PBE0-D3(BJ)/SMD//B3LYP-D4 run on Si–N bond cleavage in Si(NH₂)₃-NH₂ (silicon nitride cluster model) via acid hydrolysis with aqueous H₃O⁺, 6 additional explicit H₂O, etchant at 1 mol L⁻¹, associative reaction path (remark: this method missed its lab check) finished: G_rel of the reactant complex (RC) at 25 °C, with the infinitely separated reactants set to zero = -33.0 kJ/mol, ΔG_TS1 relative to the sum of the isolated reactants (Si–O bond making, T = 25 °C) = -12.1 kJ/mol, G(first intermediate, adduct) − G(separated reactants) at 25 °C = -34.7 kJ/mol, second-intermediate free energy referenced to the free reactants (adduct, 25 °C) = -23.9 kJ/mol, relative Gibbs energy of intermediate 3 (adduct, 25 °C, separated reactants = 0) = -92.1 kJ/mol, free energy of the Si–N bond-breaking transition state TS4 relative to the isolated reactants at 25 °C = -53.8 kJ/mol
ωB97M-V/SMD//B3LYP-D4 run on aqueous cleavage of the Si-Si bond of Si(OH)-Si at a corner of a ten-atom cage cut from silicon and capped with H, as on a (111) face (a cluster model of silicon) by water (helped by NH3), direct mechanism with no adduct intermediate, 3 additional explicit waters, etchant concentration 1 mol/L (remark: this method missed its lab check) finished: G_rel of the reactant complex (RC) at 25 °C, with the infinitely separated reactants set to zero = 19.2 kJ/mol, Gibbs free energy of TS1 (Si–O formation, Si–Si cleavage and H transfer) relative to the separated reactants at 25 °C = 57.3 kJ/mol, G_rel of the intermediate after bond scission and attachment of a new group to the center (25 °C, reference: separated reactants) = 40.1 kJ/mol, relative free energy of the second transition structure (H transfer) at 25 °C, with the sum of the isolated reactants set to zero = 54.3 kJ/mol, Gibbs free energy of the product complex relative to the separated reactants at 25 °C = -54.2 kJ/mol
r²SCAN-D4/SMD//B3LYP-D4 run on aqueous oxidation of the Si-Sb bond of SiH2(OH)-SbH2 (a cluster model of antimony-doped silicon) by ClO⁻, one-step oxidation, [etchant] = 1 M, 3 extra explicit H2O (remark: this method missed its lab check) finished: G_rel of the reactant complex (RC) at 25 °C, with the infinitely separated reactants set to zero = 15.1 kJ/mol, Gibbs energy of the transition state relative to the separated reactants (Si-O forms, Sb-O forms, Si-Sb breaks and O-Cl breaks, 25 °C) = 32.0 kJ/mol, Gibbs free energy of the product complex relative to the separated reactants at 25 °C = -383.3 kJ/mol
r²SCAN-D4/SMD//B3LYP-D4 run on aqueous cleavage of the Sn-O bond of Sn(OH)₃-OSn(OH)₃ (a cluster model of SnO₂) by oxalic acid, microsolvated by 3 extra waters, 1 mol/L etchant, metal binds the entering ligand first (remark: this method missed its lab check; includes the metal's uptake of water; the metal may hold too few waters; forms with a further bridge, which can be much lower, were left out) finished: G_rel of the reactant complex (RC) at 25 °C, with the infinitely separated reactants set to zero = -90.7 kJ/mol, ΔG_TS1 relative to the sum of the isolated reactants (Sn–O bond making, T = 25 °C) = -91.8 kJ/mol, relative Gibbs energy of intermediate 1 (bond intact, new group other than H2O on the metal center, 25 °C, separated reactants = 0) = -119.0 kJ/mol, Gibbs free energy change ΔG on going from the separated reactants to the second TS (Sn–O bond formation) at 25 °C = -93.7 kJ/mol, second-intermediate free energy referenced to the free reactants (bond not yet broken, entering group other than water bonded to the metal, 25 °C) = -165.3 kJ/mol, Gibbs free energy of the product complex relative to the separated reactants at 25 °C = -137.4 kJ/mol
r²SCAN-D4/SMD//B3LYP-D4 run on aqueous TaO(OH)₂-OTaO(OH)₂ + H₃PO₄ reaction (Ta–O cleavage, Ta₂O₅ cluster model), no further explicit waters, etchant at 1 mol/L, a path on which the metal first binds the new group (remark: this method missed its lab check; includes the metal's uptake of water; the metal may hold too few waters; forms with a further bridge, which can be much lower, were left out) finished: G_rel of the reactant complex (RC) at 25 °C, with the infinitely separated reactants set to zero = -23.4 kJ/mol, ΔG_TS1 relative to the sum of the isolated reactants (Ta–O bond making, T = 25 °C) = -19.3 kJ/mol, relative Gibbs energy of intermediate 1 (bond intact, new group other than H2O on the metal center, 25 °C, separated reactants = 0) = -60.2 kJ/mol, Gibbs free energy change ΔG on going from the separated reactants to the second TS (Ta–O bond formation) at 25 °C = -46.8 kJ/mol, second-intermediate free energy referenced to the free reactants (bond not yet broken, entering group other than water bonded to the metal, 25 °C) = -82.0 kJ/mol, ΔG(TS3, Ta–O cleavage) vs. separated reactants at 25 °C = -20.5 kJ/mol
PBE0-D3(BJ)/SMD//B3LYP-D4 run on hydrolytic cleavage of the Si-O linkage of Si(C₆H₅)(OH)₂-OSiH₃ by H₃O⁺(aq) (cluster model, low-k film or silane monolayer), 3 additional explicit H₂O, etchant at 1 mol L⁻¹, associative reaction path (remark: this method missed its lab check; probably too high, as the hydronium must stay beside the bond) finished: G_rel of the reactant complex (RC) at 25 °C, with the infinitely separated reactants set to zero = 23.4 kJ/mol, ΔG_TS1 referenced to the separate reactants (Si–O bond making and H transfer, T = 25 °C) = 80.4 kJ/mol, Gibbs free energy change for forming the intermediate adduct from the separated reactants at 25 °C = 78.2 kJ/mol, ΔG_TS2 (Si-O breaking + H transfer, T = 25 °C, relative to the free reactants) = 76.3 kJ/mol, Gibbs free energy of the product complex relative to the separated reactants at 25 °C = 43.6 kJ/mol
r²SCAN-D4/SMD//B3LYP-D4 run on the aqueous cleavage of the Si-O bond of Si(OH)2-O in the ring Si(OH)2O(SiH2O) (a cluster model of strained SiO2) by H2PO4⁻, 3 further explicit waters, etchant at 1 mol/L, associative path (remark: this method missed its lab check) finished: G_rel of the reactant complex (RC) at 25 °C, with the infinitely separated reactants set to zero = -9.1 kJ/mol, ΔG_TS1 relative to the sum of the isolated reactants (Si–O bond making, T = 25 °C) = -0.6 kJ/mol, Gibbs free energy change for forming the intermediate adduct from the separated reactants at 25 °C = -22.3 kJ/mol, G_rel(TS2) at 25 °C (Si–O bond rupture, isolated reactants = 0) = -12.9 kJ/mol, Gibbs free energy of the product complex relative to the separated reactants at 25 °C = -104.4 kJ/mol
LC-ωPBE-D3(BJ)/SMD//B3LYP-D4 run on GeH₂(SiH₃)-SiH₃ + H₂O₂ reaction in water (Ge–Si bond oxidation, cluster model of SiGe), etchant 1 mol/L, concerted oxidation, no added explicit water molecules (remark: this method missed its lab check) finished: G_rel of the reactant complex (RC) at 25 °C, with the infinitely separated reactants set to zero = 26.9 kJ/mol, ΔG‡ relative to separated reactants (Ge-O and Si-O forming, Ge-Si and O-O breaking, 25 °C) = 172.5 kJ/mol, Gibbs free energy of the product complex relative to the separated reactants at 25 °C = -401.8 kJ/mol